Computed values

Within r2SCAN+D3(BJ), AlInN₂ in Cmmm is found to have an AlN–InN mixing energy (P42/mnm endmembers as reference) of 46.35 meV/atom.